Formula; System; Method; Remark; Host-core-aligned shift of the valence band maximum (VBM) with doping [eV]; Unfolded weight at the valence band edge Ev [%]; Projection of the VBM state onto Cd [%]; ΔE_CBM (doped minus undoped, host cores aligned) [eV]; Remaining spectral weight at the bottom of the conduction band [%]; Cd contribution to the conduction band minimum [%]
F-43m GaSb containing 5.5×10²⁰ cm⁻³ of Cd_Ga defects (3.12% of Ga sites); periodically arranged neutral impurities, cell dimensions from r2SCAN+rVV10 for the undoped crystal, no spin-orbit interaction; r2SCAN; not checked against measurements; 0.089; 96; 1.7; 0.064; 95; 0.2